disodium telluride (Na2Te) (space group No. 225), pressure: 4.5 GPa
functional: HSE06@PBE
computed lowest direct bandgap: 3.358 eV